- kesterite Ag₂GeSe₄Zn: r²SCAN calculated band gap 0.7 eV
- skutterudite Ru₄Sb₁₂Sr (110), outermost layer Sb, subsurface 2 Sb and, on the other side, outermost layer 2 Sb, subsurface Ru₂Sb₂: r²SCAN surface energy γ̄ (mean of top and bottom surfaces) 0.98 J m⁻², average isotropic surface stress (positive = tensile) 0.1 N/m
- Cd₂GeP₄ (001) (No. 62), outermost layer 2 P, subsurface 2 Cd: r²SCAN outward relaxation of surface P atoms relative to the slab center 0.19 Å
- beta-trisilicon tetranitride, H substitutional on N, defect on 2c at 1/3, 2/3, 0.25, in the growth limit where it forms most readily: r2SCAN with HSE06 band edges formation energy with the Fermi level at midgap 3.95 eV
- zincblende magnesium monosulfide, F substitutional on S: DD-RSH-CAM charge-state transition level (+/0) referenced to the VBM 4.36 eV, charge-state transition level (+/0) under the CBM 1.24 eV, charge-state transition level (0/−) referenced to the VBM 4.44 eV, charge-state transition level (0/−) under the CBM 1.16 eV
- BCMn₂Sc (001) (No. 63), outermost layer half a plane of ScB, subsurface Mn: r²SCAN outward relaxation of surface Sc atoms relative to the slab center -0.20 Å, outward relaxation of surface B atoms relative to the slab center -0.40 Å
- monoclinic ZrO2 (P21/c), C on O's site, site 4e at 0.43 0.17 0.66: HSE06 (remark: further charges may be stable) emission bandwidth at 300 K for electron capture by a center of charge +4 0.78 eV
- scandium orthoaluminate perovskite, Mg substitutional on Al, growth conditions most conducive to defect formation: r2SCAN with HSE06 band edges (remark: further charges may be stable) defect formation energy ΔH_D,q (q = +1, E_F = E_V) 3.09 eV, defect formation energy ΔH_D,q (q = 0, E_F = E_V) 2.48 eV, defect formation energy ΔH_D,q (q = -1, E_F = E_V) 3.32 eV
- Cd₄SSe₃ (No. 31), Se self-interstitial: r2SCAN+rVV10 with HSE06 band edges charge-state transition level (2+/+) referenced to the VBM 0.00 eV, charge-state transition level (2+/+) under the CBM 1.72 eV, charge-state transition level (+/0) referenced to the VBM 0.47 eV, charge-state transition level (+/0) under the CBM 1.25 eV
- LaSe₃ (No. 63): r2SCAN+rVV10 bulk interlayer spacing 12.57 Å, distance of closest approach between atoms of different layers 4.05 Å
- AgF₆ScZn (101̄0) (No. 163), outermost layer Zn (out of ZnSc), subsurface half a plane of F, half a plane of F, Sc (out of ZnSc) and Ag₂F₄: r²SCAN outward relaxation of surface Zn atoms relative to the slab center -0.36 Å
- AuIn₂Pt (101̄0) (No. 164), outermost layer In, subsurface PtAu: r²SCAN work function 4.0 eV
- baddeleyite-type TiO2 (P21/c), interstitial O: r2SCAN with HSE06 band edges zero-phonon line for electron capture in charge state -1 2.11 eV, E_rel (e⁻ capture at q = -1) 1.35 eV, mean phonon energy E_ph for capture of an electron by the -1 charge state 58 meV, lower limit of the Huang-Rhys parameter for electron capture at q = -1 23.4, classical barrier height E_b for radiationless electron capture at defect charge -1 0.11 eV, peak emission energy E_em for electron capture at charge -1 (if radiative) 0.76 eV
- Ca0.875Sr0.125SnO3 (Pnma), random alloy: r²SCAN mixing energy per atom (ΔE_mix) 4.8 meV per atom, regular-solution interaction parameter 0.219 eV per shared site, crystal density 5.66 g cm⁻³, relative volume deviation from Vegard's law 0.1 %
- rutile tin(IV) oxide (No. 136), Li substitutional on Sn: r2SCAN with HSE06 band edges (remark: further charges may be stable) number of singly occupied orbitals in the -1 charge state 2, number of singly occupied orbitals in the -2 charge state 1, number of singly occupied orbitals in the -3 charge state 0.00
- ScGe₀.₇₃₃Ga₀.₂₆₇ (No. 63), random solid solution: r²SCAN average Sc–Ge nearest-neighbor distance 2.87 Å, average Sc–Ga nearest-neighbor distance 2.88 Å, average Ge–Ge nearest-neighbor distance 2.61 Å, average Ge–Ga nearest-neighbor distance 2.55 Å, average Ga–Ga nearest-neighbor distance 2.52 Å
- AlB2-type yttrium disilicide, dilute Hf impurity: r²SCAN (remark: it replaces Y) solution energy at the solubility limit 1.31 eV, volume difference relative to the pure host -9.0 Å³ per solute atom
- barium hexafluorostannate (112̄0) (No. 148), outermost layer F, subsurface F, F and BaSn, from the bulk band edges: HSE06 electron affinity 3.3 eV
- La₃O₆Y (No. 206), self-trapped hole polaron: r²SCAN trapping energy E_trap 0.32 eV, E_t − E_v 1.36 eV, strain energy of the distorted lattice 1.04 eV
- CaF2 (Fm-3m), Na on Ca's site next to a vacancy of Ca: r²SCAN (remark: the host may rearrange around Na_Ca–v_Ca(-1)) charge-state transition level (−/2−) referenced to the VBM 1.29 eV
- olivine-type Mg₂S₄Si, S-on-Si antisite defect: HSE06 charge-state transition level (2−/4−) referenced to the VBM 3.52 eV, charge-state transition level (2−/4−) under the CBM 0.51 eV
- BiInS3 (P21/m), interstitial H: r2SCAN+rVV10 with HSE06 band edges charge-state transition level (+/−) referenced to the VBM 1.70 eV, charge-state transition level (+/−) under the CBM 0.27 eV
- wurtzite zinc telluride (112̄0) (No. 186), outermost layer ZnTe, subsurface ZnTe: r2SCAN+rVV10 surface formation energy 0.4 J m⁻²; vs experiment: ZnTe (F-43m): surface energy = 0.56 J/m² ((110) face, fracture energy, fracture experiments)
- titanium digermanide (No. 180), neutral vacant Ti site, under titanium-rich conditions: r²SCAN defect formation energy without geometry optimisation 3.44 eV, change in net magnetic moment 0.0 μB
- BaCl₄Zn (001) (No. 60), outermost layer Cl, subsurface Cl and BaZn, from the bulk band edges: r2SCAN+rVV10 electron affinity 2.7 eV
- sodium hexafluoroscandate (101̄) (No. 14), outermost layer F, subsurface F: r²SCAN surface formation energy 0.5 J m⁻²
- CoInIrZr (No. 216): r²SCAN total magnetic moment per atom 0.0 μ_B/atom
- Cu2MgSiTe4 (I-42m), Ho on Cu's site: r2SCAN+rVV10 with HSE06 band edges (remark: further charges may be stable) emission FWHM at 300 K for hole capture in charge state 0 0.31 eV
- Ni₃O₈Zn₂ (110) (No. 12), outermost layer O, subsurface O and Zn, from the bulk band edges: HSE06 VBM depth below vacuum 8.2 eV
- CuAu-ordered AlAs₂In, Sn substitutional on In, growth conditions most conducive to defect formation: r2SCAN+rVV10 with HSE06 band edges defect formation energy ΔH_D,q (q = +1, E_F = E_V) -0.63 eV, defect formation energy ΔH_D,q (q = 0, E_F = E_V) 0.89 eV, defect formation energy ΔH_D,q (q = -1, E_F = E_V) 2.89 eV
- Cr₄GeTe₈ (110) (No. 216), outermost layer CrTe₂, subsurface Cr₂GeTe₄: r2SCAN+rVV10 sphere-integrated magnetisation of the outermost chromium atoms 2.53 μB
- dipotassium disilicate (No. 9), F substitutional on O, crystallographic site 4a located at 0.4, 0.08, 0.22: HSE06 charge-state transition level (+/−) referenced to the VBM 4.91 eV, charge-state transition level (+/−) under the CBM 1.26 eV